polar orthorhombic (Pca21) Hf0.5Zr0.5O2 with Sc on 12.5% of the cation sites and Mo on 6.25% of the cation sites, stress-free, one quasi-random Hf13Zr13Sc4Mo2O64 cell, uniform polarization reversal with oxygen crossing the cation planes, through Pbcm | HSE06 on r2SCAN+rVV10 geometries | calculated band gap E_g (at the transition state) 2.5 eV
B1-phase AlN with Mg occupying 16.7% and Ge occupying 16.7% of cation sites, stress-free, one quasi-random Al32Mg8Ge8N48 cell | DFT (LDA) (remark: the same calculation in HSE06 missed its lab check) | calculated band gap E_g (counting any defect levels) 2.5 eV